Simulation summary

LDA gives ZrO2, tetragonal, S.G. P42/nmc, 12.5% of cation sites occupied by Ti (coherent with the (001) plane of the polar phase at 0% biaxial strain, in its own most stable orientation, one SQS supercell (Zr28Ti4O64)) (remark: not checked against measurements) a mean optical permittivity of 5.71. r2SCAN + T-matrix and Boltzmann transport predicts that the point defect Si(Ga) in α-gallium oxide (+1 charge state, 1 × 10²⁰ defects per cm³, at 300 K within the relaxation time approximation, excluding scattering by free carriers) (remark: this method missed its lab check on dopants that give free carriers; the defect's scattering is probably a little low) has a phonon frequency (below which 50% of the heat is carried) of 2.5 THz and a phonon mean free path (below which 50% of the heat is carried) of 68 nm. scalar-relativistic Hartree-Fock predicts that an isolated system of one neutral krypton atom and one neutral tellurium atom (lowest-lying state found, measured from the free-atom dissociation limit) (remark: not checked against measurements) has an interaction energy (3.5 Å apart) of 0.161 eV and an interaction energy (3.75 Å apart) of 0.078 eV. ωB97M-V//ωB97X-D3(BJ) gives dissociative ionization of gas-phase GaH3(NH3) by electron impact to give GaH2(NH3)⁺ + H + 2e⁻ (remark: not checked against measurements) a thermochemical threshold energy at 0 K of 9.09 eV. harmonic transition-state theory on rev-vdW-DF2 gives splitting of CHCCHCCH* into co-products CHCCH* and CHC* on the (321) face of molybdenum (remark: this method missed its lab check on barriers) a log10 of the forward rate constant in s⁻¹ (200 °C) of 5.6, a log10 of the forward rate constant in s⁻¹ (300 °C) of 6.9, a log10 of the forward rate constant in s⁻¹ (400 °C) of 7.9 and a log10 of the backward rate constant in s⁻¹ (300 °C, per site at unit coverages) of 0.9. r2SCAN-D4/SMD//B3LYP-D4 predicts that the aqueous cleavage of the Si-N bond of Si(NH2)3-N(CH3)SiH3 (a cluster model of SiCN) by water (helped by H3PO4) (3 further explicit waters, etchant at 1 mol/L, associative path) (remark: this method missed its lab check; probably overstates the barrier, as another protonated group would leave first; rough, as its top isn't a saddle; B3LYP-D4 and ωB97M-V disagree, so the saddle may be misplaced; ωB97M-V's Si-N barriers are far below those from measured etch rates) has a Gibbs energy barrier at 25 °C (largest rise from the reactants or any minimum reached first) of 70.4 kJ/mol and a log10 of the Eyring rate per bond in s⁻¹ (25 °C, 1 mol/L of etchant) of 0.5. ωB97M-V//ωB97X-D3(BJ) predicts that the gas-phase dissociation CHClI⁺ → CClI + H⁺ (remark: not checked against measurements) has a dissociation energy at 0 K of 9.25 eV. TASK on r2SCAN geometries gives Ge (Fd-3m) with Sb on 1.56% of the Ge sites (6.8×10²⁰ cm⁻³) (periodic array of neutral dopants, at the undoped r2SCAN lattice, no spin-orbit coupling, conduction band edge taken at L) (remark: not checked against measurements; the sampled k-points may miss some valleys) a Fermi level above the conduction band edge (undoped host with as many electrons in jellium) of 0.419 eV. HSE06 gives the point defect Ni(i) in zinc-blende ZnSe (F-43m, no. 216) (remark: a lower state may be missing; this method missed its lab check on levels) a zero phonon line (hole capture at charge 0) of 1.88 eV, a relaxation energy (hole capture at charge 0) of 0.37 eV, a mean phonon energy (hole capture at charge 0) of 23 meV, a lower bound on the Huang Rhys factor (hole capture at charge 0) of 16.3, a classical barrier to nonradiative capture (hole capture at charge 0) of 1.55 eV and an emission peak if radiative (hole capture at charge 0) of 1.51 eV. LAK on r2SCAN geometries predicts that an O atom (bonded to 1 In, 1 Ga and 1 Zn at 1.81 to 2.10 Å) in amorphous In-Ga-Zn-O (In:Ga:Zn = 1:1:2) (no defects, quench #1) (remark: such values missed their lab check; a learned potential made the glass) has a quadrupole coupling C_Q of ¹⁷O of 4.95 MHz. HSE06 gives a vacancy of As next to a vacancy of In in CuAu-I ordered InGaAs2 (P-4m2) (an ordered alloy, in its lowest form at each charge) (remark: not checked against measurements) a change in formation energy at a hydrostatic volume change of -1.5% (charge 0) of -46 meV, a change in formation energy at a hydrostatic volume change of +1.5% (charge 0) of 24 meV, a change in formation energy at -2% biaxial strain in the (001) plane (charge 0) of -145 meV, a change in formation energy at +2% biaxial strain in the (001) plane (charge 0) of 19 meV, a change in formation energy at -1% strain under uniaxial stress along [100] of the tetragonal cell in the most favourable orientation (charge 0) of -65 meV and a change in formation energy at +1% strain under uniaxial stress along [100] of the tetragonal cell in the most favourable orientation (charge 0) of -27 meV. r2SCAN+rVV10 predicts that the reaction SiH2Cl2(g) → SiHCl2* + H* (dissociative adsorption) at two neighbouring top atoms (bare Si and bare Si) on otherwise H-covered Si(111) (1.15 nm² cell) (remark: not checked against measurements) has an adsorption energy before reaction (negative if bound) of -0.31 eV and a reaction energy (from the separated reactants to the product) of -2.55 eV. r2SCAN+rVV10//rev-vdW-DF2 gives C6H6 adsorbed on N/Ti-terminated TiN(100) (remark: the same calculation in rev-vdW-DF2 missed its lab check) an adsorption energy (negative if bound) of -0.78 eV and a formation energy (against CH4(g) and H2(g)) of 6.49 eV. r²SCAN predicts that a Zn atom (neighbours O at 1.84, 1.90 and 1.94 Å; nearest metal Ga at 2.76 Å; 2.76 Å from the defect) at an O vacancy (charge +2; the missing O was bonded to 1 Ga and 2 Zn; nearest metals Zn at 2.6 Å, Zn at 2.8 Å, Zn at 2.9 Å, Ga at 2.9 Å and Ga at 3.5 Å) in non-crystalline InGaZnO4 (remark: such values missed their lab check; a learned potential made the glass) has a quadrupole coupling C_Q of ⁶⁷Zn of 51.9 MHz and a field-gradient asymmetry η of 0.50. ωB97X-D3(BJ) gives the product complex of the gas-phase reaction Si(CH3)2(N(CH3)2)2 + cyclo[NHSiH2NHSiH2] → Si(CH3)2(N(CH3)2)(cyclo[NSiH2NHSiH2]) + HN(CH3)2 (singlet; second reactant: a molecular model of a silazane ring of two Si; surface modeled: silicon nitride) a Si-N distance (bond that the reaction breaks) of 3.29 Å, a Si-N Mayer bond order (bond that the reaction breaks) of 0.00, a H-N distance (bond that the reaction breaks) of 2.63 Å, a H-N Mayer bond order (bond that the reaction breaks) of 0.00, a Si-N distance (bond that the reaction forms) of 1.71 Å and a Si-N Mayer bond order (bond that the reaction forms) of 1.14. DD-PBE0 on HSE06 geometries predicts that Hf on Si's site in beta-Si3N4 (P63/m) (charge -1, spin 1/2, about Cs symmetry, nucleus: Si with 4 N at 1.67 to 1.74 Å, 3.24 Å from the atom with the most spin) (remark: the isotropic part lacks core polarization) has an isotropic ²⁹Si hyperfine coupling a of -13.7 MHz and an axial ²⁹Si hyperfine coupling b (A∥ = a + 2b) of -1.02 MHz. r²SCAN predicts that Ti-doped m-Hf0.5Zr0.5O2 (P21/c), 6.25 cat% Ti (coherent with the (001) plane of the polar phase at -2% biaxial strain, in its own most stable orientation, one SQS supercell (Hf15Zr15Ti2O64)) (remark: not checked against measurements) has an energy relative to the polar Pca21 film of -50.6 meV per formula unit. HSE06 predicts that the point defect Pt(i) in α-quartz silica (P3_221, no. 154) (charge -1, spin 1/2, about C1 symmetry, nucleus: O with 2 Si at 1.62 to 1.63 Å and 1 Pt at 2.34 Å, 2.34 Å from the atom with the most spin) (remark: this charge is never the stable one) has a principal ¹⁷O hyperfine value (smallest in size) of -25.3 MHz, a principal ¹⁷O hyperfine value (middle in size) of -25.7 MHz, a principal ¹⁷O hyperfine value (largest in size) of -36.1 MHz and a core-polarization part of the isotropic ¹⁷O hyperfine coupling of 1.94 MHz. ωB97M-V/SMD//B3LYP-D4 predicts that the aqueous oxidation of the Si-Si bond of Si(BH3⁻)(SiH3)(OH)-SiH3 (a cluster model of silicon with boron) by peracetic acid (3 extra explicit waters, c(etchant) = 1 mol/L, oxidation in one step) (remark: this method missed its lab check) has a Gibbs energy barrier at 25 °C (largest rise from the reactants or any minimum reached first) of 109.5 kJ/mol, a log10 of the Eyring rate per bond in s⁻¹ (25 °C, 1 mol/L of etchant) of -6.4 and a log10 of the second-order Eyring rate constant per bond in L mol⁻¹ s⁻¹ (25 °C, dilute limit) of -6.4. DLPNO-CCSD(T)/CBS//B3LYP-D4 plus ωB97M-V/SMD solvation gives the aq. reaction producing SiH3(CH3) + Si(OH)2(CH2SiH3)2 from H2O + Si(OH)(CH2SiH3)3 (pure water as a continuum only, non-dissociated solutes at 1 mol/L) (remark: checked against only a few measurements) a Gibbs energy of reaction at 25 °C of -96.6 kJ/mol. PBE0-D3(BJ)//ωB97X-D3(BJ) gives the gas-phase dissociative electron attachment e⁻ + ZnH(NEt2) → ZnH⁻ + NEt2 (remark: not checked against measurements) a thermochemical threshold energy at 0 K of 2.13 eV. r2SCAN ΔSCF gives an O atom (bonded to 1 Ti at 2.25 Å and 4 Hf at 2.27 to 2.50 Å; 2.2 Å into the monoclinic HfO2(010) from the electrode's outer plane) in a stack of monoclinic HfO2(010) between TiN(001) electrodes (remark: atoms' shifts narrowly missed their lab check; one small model of the interface; the stack has a lower, rebuilt form; the shift's zero is unsure by a few tenths of an eV) a core-level O 1s binding-energy shift (relative to the mean line 3 to 5.5 Å from the metal in the monoclinic HfO2(010)) of 0.09 eV. LAK ΔSCF on r2SCAN geometries predicts that an In atom (neighbours O at 2.06, 2.12, 2.15 and 2.17 Å; H at 1.82 Å; nearest metal Zn at 2.95 Å; 1.82 Å from the defect) at interstitial H (charge -1; as H on metal; nearest metals In at 1.8 Å, Ga at 2.7 Å, Ga at 2.7 Å, Zn at 2.8 Å and Zn at 2.9 Å) in amorphous In-Ga-Zn-O (In:Ga:Zn = 1:3:2) (remark: not checked against measurements; a learned potential made the glass; usually not the lowest form at this charge; without the cell's charged background, about 0.2 eV higher per unit of positive charge) has a core-level In 3d binding-energy shift (relative to its element's mean in the defect-free film) of -0.57 eV. r2SCAN+rVV10 gives a (001) superlattice of perovskite SrTiO3 and LaAlO3 (3 and 1 cation planes in turn, stress-free, space group P4bm, pseudocubic axes a ≤ b) (remark: not checked against measurements; omits the quantum motion that keeps real SrTiO3 non-polar) a mean polar displacement of Ti along a of 0.000 Å, a mean polar displacement of Ti along b of 0.000 Å, a mean polar displacement of Ti along c of 0.073 Å and an ionic polarization from formal charges of 6.4 μC/cm².